* TiSi2 (space group Fddd), Ru on Ti's site, with a the shortest axis and c the longest: PBEsol + defect scattering theory (remark: not checked against measurements) orientationally averaged specific residual resistivity (dilute limit) 22.9 μΩ cm per at.%
* cubic cobalt disilicide (CoSi2) (space group No. 225), zirconium at an interstitial site (Zr_i): r2SCAN + defect scattering theory (remark: not checked against measurements) Δρ0/c in the dilute limit 6.62 μΩ cm per at.%